{"formula": "BaAcInS4", "sg": "P21/m", "xc": "r2SCAN+rVV10", "electrons per atom (filled shells, Ac 5f)": 0.5, "band centre from the valence band top (filled shells, Ac 5f) [eV]": -2.82, "electrons per atom (filled shells, S 3p)": 4.8, "band centre from the valence band top (filled shells, S 3p) [eV]": -1.90}